Computed values

compound & system & method & remark & valence band top measured from that of the wurtzite phase, using anion alignment [eV] & shift of the conduction band minimum from its wurtzite-phase value, referenced to the anions [eV] \\
\hline
layered hexagonal (held flat) GaN with Be on 25% of the cation sites and Sn on 25% of the cation sites & stress-free, one quasi-random Ga24Be12Sn12N48 cell & HSE06 on r2SCAN+rVV10 geometries & not checked against measurements & 0.88 & -0.07 \\